formula	case	functional	remark	result
C on Si's site near the interface of nitrided SiO2 on the polar faces of 4H-SiC	5.8 Å into the 4H-SiC from interface 1, the Si face, (0001), of 4H-SiC against nitrided SiO2, at a site bonded to 4 C	DFT (r2SCAN)	one site in one model; one charge is only metastable; the same calculation in HSE06 missed its lab check	ε(+1/0) − E_VBM, 4H-SiC -0.28 eV; ε(0/-1) − E_VBM, 4H-SiC 2.95 eV; ε(0/-2) − E_VBM, 4H-SiC 2.96 eV; ε(-1/-2) − E_VBM, 4H-SiC 2.96 eV
V_O centre in the near-interface region of the Al2O3/4H-SiC(0001) system	5.9 Å into the amorphous Al2O3 from interface 1, the Si face, (0001), of 4H-SiC against Al2O3, at a site bonded to 3 Al	DFT (r2SCAN)	one site in one model; a metastable level in HSE06; includes a wider rearrangement of the stack; not converged with the cell's size; the same calculation in HSE06 missed its lab check	ε(+1/0) − E_VBM, 4H-SiC 1.15 eV